atomic F on the Ni-terminated δ-Ni2Si(100) surface, axes b < a < c, the most weakly bound atom of an adsorbed layer of 9.6 F atoms/nm² (5 per cell), with the others left on the surface, most stable site by rev-vdW-DF2 (remark: the layer reconstructs the surface, and other reconstructions may be lower; metastable, as a structure with another adatom moved lies lower) => vertical offset of F above the highest atoms of the clean substrate 1.68 angstrom, nearest-neighbor F–Si distance 1.70 angstrom, nearest-neighbor F–Ni distance 2.07 angstrom, distance between F and its nearest F neighbour in the adsorbed layer 2.47 angstrom, Bader charge on F -0.79 e
saddle-point configuration for an inward F hop at the Nb(110) surface, F at 1.6 at./nm², between its strongest binding sites on the surface and within 2.15 Å below it by rev-vdW-DF2 => vertical offset of F above the highest atoms of the clean substrate -1.60 angstrom, nearest-neighbor F–Nb distance 2.08 angstrom, Bader charge on F -0.85 e
subsurface fluorine occupying an interstitial position in Cu(110), 1.8 fluorine atoms per nm², in the most stable of the sites lying 2.15 to 4.3 Å under the surface by rev-vdW-DF2 (remark: a whole plane shifted sideways, so it may depend on the slab's size; metastable, as a structure with a displaced host atom lies lower) => vertical offset of F above the highest atoms of the clean substrate -2.77 angstrom, nearest-neighbor F–Cu distance 2.12 angstrom, Bader charge on F -0.75 e
saddle-point configuration for an inward F hop at the Mo(100) surface, most weakly bound F adatom at a coverage of 10.1 atoms/nm² (8 per cell), the rest remaining adsorbed, between its most stable surface site and its most stable subsurface site within 2.15 Å of the surface by rev-vdW-DF2 (remark: the saddle leads to a state with another adatom moved) => vertical offset of F above the highest atoms of the clean substrate -0.84 angstrom, nearest-neighbor F–Mo distance 2.09 angstrom, nearest F–F distance for the F atom 2.35 angstrom, distance between F and its nearest F neighbour in the adsorbed layer 2.35 angstrom, Bader charge on F -0.79 e
subsurface fluorine occupying an interstitial position in Ti(0001), 1.9 fluorine atoms per nm², in the most stable of the sites lying 2.15 to 4.3 Å under the surface by rev-vdW-DF2 (remark: magnetic, but relaxed without spin) => vertical offset of F above the highest atoms of the clean substrate -3.32 angstrom, nearest-neighbor F–Ti distance 2.16 angstrom, Bader charge on F -0.91 e